Task: estimate the DFT-r2SCAN result for the (1 0 0) surface plane of BaBiO(BO$_{3}$) (Pnma) (BiO$_{3}$B-terminated, with O beneath).
Answer: position of filled surface states above the valence band edge 0.59 eV and scalar surface stress ½ Tr f (positive if tensile) 0.1 N/m

Q: What does DFT-r2SCAN give for the (0 0 1) surface plane of CaP$_{4}$O$_{11}$ (P2$_{1}$/c) (terminated by half a layer of O, with half a layer of O and 2 O beneath)?
A: The position of filled surface states above the valence band edge is 1.16 eV, the surface LUMO depth below the bulk conduction band minimum is 1.98 eV and the scalar surface stress ½ Tr f (positive if tensile) is 0.1 N/m.

Task: estimate the DFT-r2SCAN result for the (10$\bar{1}$4) surface plane of CaSn(BO$_{3}$)$_{2}$ (R$\bar{3}$) (O-terminated, with O and B beneath).
Answer: position of filled surface states above the valence band edge 0.81 eV, surface LUMO depth below the bulk conduction band minimum 0.52 eV and scalar surface stress ½ Tr f (positive if tensile) 1.4 N/m

Q: What does r²SCAN+U give for the (1 0 $\bar{1}$) surface plane of groatite (NaCaMn$_{2}$(HPO$_{4}$)$_{2}$(PO$_{4}$)) (terminated by O (out of MnPO$_{2}$), with O, MnPO (out of MnPO$_{2}$) and O beneath)?
A: The position of filled surface states above the valence band edge is 0.13 eV, the surface LUMO depth below the bulk conduction band minimum is 0.33 eV and the scalar surface stress ½ Tr f (positive if tensile) is 1.0 N/m.